Calculated properties

PbCd2SeTe2 [P3m1] (fixed PbGe2SeTe2 cell) was studied in rVV10, where its electronic density of states near the Fermi level (within about 0.2 eV) equals 0.196 states/eV per atom. Within HSE06, Li2Hg2PSb [R3m] (-1.5% strain applied along the [1-100] axis) is found to have an electronic density of states near the Fermi level (within about 0.2 eV) of 0.032 states/eV per atom, a strain energy per atom of 0.958 meV per atom and a tension-positive uniaxial stress of -0.943 GPa. Within LDA, Ni2Zn2Ge [P-3m1] is found to have an electronic density of states near the Fermi level (within about 0.2 eV) of 0.438 states/eV per atom. Within MS1, CaZr2Pd2 [I4/mmm] is found to have an electronic density of states near the Fermi level (within about 0.2 eV) of 0.536 states/eV per atom. MgNi2Al [P4/mmm] (+1.5% strain applied along the [110] axis) was studied in AM05, where its electronic density of states near the Fermi level (within about 0.2 eV) equals 0.534 states/eV per atom, its mean magnitude of the group velocity on the Fermi surface equals 5.000 10⁵ m/s, its strain energy per atom equals 1.084 meV per atom and its tension-positive uniaxial stress equals 2.293 GPa. Within HSE06, TaSi [Cmcm] is found to have an electronic density of states near the Fermi level (within about 0.2 eV) of 0.404 states/eV per atom and a mean magnitude of the group velocity on the Fermi surface of 7.034 10⁵ m/s. MnAgZnIn [P4mm] (-2.25% uniaxial strain along [110]) was studied in r²SCAN+SOC, where its electronic density of states near the Fermi level (within about 0.2 eV) equals 0.405 states/eV per atom, its largest single-site spin moment (m_max) equals 3.695 μB and its largest orbital moment magnitude on any atom equals 0.006 μB. TiTaW4 [Cmmm] was studied in r²SCAN, where its electronic density of states near the Fermi level (within about 0.2 eV) equals 0.664 states/eV per atom, its intraband plasma frequency ω_p (isotropic average) equals 5.851 eV and its direction-averaged ρλ equals 9.036 10⁻¹⁶ Ω m².